Computed values

formula, space group, method, remark, ΔE_mix vs. P4̄3m Ca₄SiBr₄ and P4̄3m Ca₄SiI₄ [meV/atom]
BrCa₄I₃Si, P4̄3m, PET-OMAD-S (machine-learned potential), doubtful: the cell and its end members may not have kept one structure, -6.907
Br₂Ca₄I₂Si, P4̄2m, PET-OMAD-S (machine-learned potential), doubtful: the cell and its end members may not have kept one structure, -0.641
Ca4SiIBr3, P-43m, DFT (LDA), doubtful: the cell and its end members may not have kept one structure, 37.86